Computed values

* unsupported (001) nanosheet comprising 2 cationic layers of t-ZrO₂ (P42/nmc), indexed with a = 3.6 Å, b = 3.6 Å, c = 5.2 Å, coverage of 2 H₂O per 26 Å² on each surface: r2SCAN+rVV10 (remark: not checked against measurements; the film left that phase as it relaxed, and what it became depends on the search) mean bond length in cation layer 1 (counted from the surface, mean of both faces) 2.181 Å
* a free-standing (112) film of 8 cation layers cut from tetragonal (P42/nmc) HfO2, indexed on a 3.6 × 3.6 × 5.2 Å cell, with 3 NH3 taken up on each face per 36 Å² cell: r2SCAN+rVV10 (remark: not checked against measurements; the film left that phase as it relaxed, and what it became depends on the search) mean bond length in cation layer 1 (counted from the surface, mean of both faces) 2.117 Å, mean bond length in cation layer 2 (counted from the surface, mean of both faces) 2.135 Å, mean bond length in cation layer 3 (counted from the surface, mean of both faces) 2.125 Å, mean bond length in cation layer 4 (counted from the surface, mean of both faces) 2.129 Å
* free-standing (110) slab of polar orthorhombic (Pca21) Hf₀.₅Zr₀.₅O₂ with 8 cation layers, polarization along c, alternating Hf/Zr cation planes, 1×2 cell, bare surfaces: r2SCAN+rVV10 (remark: not checked against measurements) mean bond length in cation layer 1 (counted from the surface, mean of both faces) 2.068 Å, mean bond length in cation layer 2 (counted from the surface, mean of both faces) 2.132 Å, mean bond length in cation layer 3 (counted from the surface, mean of both faces) 2.135 Å, mean bond length in cation layer 4 (counted from the surface, mean of both faces) 2.140 Å